DFT results

crystal & space group & system & theory & remark & result \\
\hline
NiPtAs2 & P-3m1 & - & SevenNet-0 (machine-learned potential) & - & shear modulus (VRH average) 15.04 GPa; Hill-averaged Young's modulus 43.56 GPa; elastic stiffness c11 178.5 GPa; elastic stiffness c12 140.2 GPa; elastic stiffness c13 102.3 GPa; elastic stiffness c33 218.2 GPa \\
GaIn3S4 & Pm & - & DFT-PBEsol & - & density ρ 5.062 g/cm³; average nearest-neighbor distance 2.455 Å; unit-cell edge length b 3.861 Å; unit-cell parameter c 10.43 Å; β (conventional cell) 90.33 °; average distance between In and its 4 nearest neighbours 2.591 Å \\
Cu4Zn2SiGeS8 & Pm & - & BEEF-vdW & doubtful: it includes the strain energy of another functional's geometry & formation energy per atom -0.55 eV per atom \\
CN2OS2 & P2_12_12_1 & pressurized to 4 GPa & rVV10 & - & volume per atom 14.5 Å3/atom \\